Simulation summary

[r2SCAN] CoGa2N3 (P-4m2), (116) surface: surface energy σ = 1.78 J/m^2
[r2SCAN] olivine-type calcium thiosilicate: volume per atom = 24.7 Å³ per atom
[r2SCAN] KBaTa2Si6O18 (P312): volume per atom = 14.0 Å³ per atom
[r2SCAN+rVV10] In2Se3 (P31m): exfoliation energy (E_exf) = 37.9 meV/Å², exfoliation energy per unit area without the van der Waals term = 21.6 meV/Å²
[r2SCAN+rVV10] LuBiS3 (lutetium bismuth sulfide) (C2/m): formation energy = -1.32 eV per atom
[r2SCAN] Y2Ta3Ge4 (yttrium tantalum germanide) (P21/c): formation energy = -0.71 eV per atom
[G0W0 with spin-orbit coupling] PdSiSe3 (Pnnm): calculated bandgap = 1.44 eV
[r2SCAN] Ba4Sn3O10 (barium tin oxide) (Cmce): bulk modulus K = 89 GPa
[r2SCAN] Ho2CrO6 (holmium chromium oxide) (C2/c): mass density = 7.35 g cm⁻³, signed distance to the hull of all other phases (positive above) = 35 meV per atom
[r2SCAN] KSrCaNClF (P3m1): calculated direct band gap = 2.11 eV
[r2SCAN+rVV10] Ir2As (iridium arsenide) (Fm-3m): volume per atom = 15.5 Å³ per atom
[r2SCANh] Ni9O14 (nickel oxide) (P-1): magnetic moment per atom = 0.00 μB per atom